Simulation summary

formula & space group & theory & remark & ΔH$_{f}$ [eV/atom] \\
\hline
Mo5Cr3 & Cmmm & MACE-MPA-0 (machine-learned potential) & - & 0.08 \\
AuInF$_{5}$ & P4/n & HSE06+D3(BJ) & - & -1.57 \\
Ba$_{2}$SrAl$_{2}$As$_{4}$ & C2/m & DFT-LDA & doubtful: it includes the strain energy of another functional's geometry & -0.98 \\
ScAu$_{2}$O$_{4}$ & I4$_{1}$/a & MACE-MPA-0 (machine-learned potential) & - & -1.36 \\
BeZnGe2N4 & Aem2 & LAK & doubtful: it includes the strain energy of another functional's geometry & -0.43 \\
UCs2Se4 & I4/mmm, #139 & r2SCAN+D4 & - & -1.36 \\
SrCu2SiS4 & P-421m & r²SCAN & - & -0.69 \\
Li$_{2}$HgSiS$_{2}$Se$_{2}$ & Aem2 & HSE & - & -0.88 \\
TiCo$_{3}$Ni$_{5}$ & Imm2 & OFR2 & doubtful: it includes the strain energy of another functional's geometry & -0.13 \\
Sc$_{2}$Sb$_{2}$Se$_{3}$Te$_{3}$ & Imm2 & AM05 & doubtful: it includes the strain energy of another functional's geometry & -0.61 \\
Lu$_{2}$ScCuO$_{6}$ & P-1 & SevenNet-0 (machine-learned potential) & - & -2.86 \\
Tl$_{2}$PbZn$_{2}$S$_{4}$ & C2/m & r²SCAN & - & -0.66 \\